First-principles data

When AgGaPoSe [I212121] is calculated with r²SCAN+rVV10, the energy of formation is -0.28 eV per atom.

We ran DFT (r2SCAN) on Y2C2Te [C2/c] and found that its unscreened plasma energy of free electrons is 1.79 eV, its least unscreened plasma energy over polarisations is 1.06 eV, its lowest plasmon is 15.46 eV, its sunlight absorbed by an opaque piece is 58 %, its daylight through a 10 nm film is 60 % and its width of hyperbolic range is 0.83 eV.

We ran DFT (r2SCAN) on Y5Mg4Cu [P4/mmm] and found that its electrons per atom (filled shells, Y 4d) is 2.4, its band centre from the Fermi level (filled shells, Y 4d) is -1.25 eV, its electrons per atom (filled shells, Cu 3d) is 9.7 and its band centre from the Fermi level (filled shells, Cu 3d) is -3.05 eV.

We ran DFT (r2SCAN) on Ag3GeF8 [C222] and found that its Curie Weiss temperature is 119 K.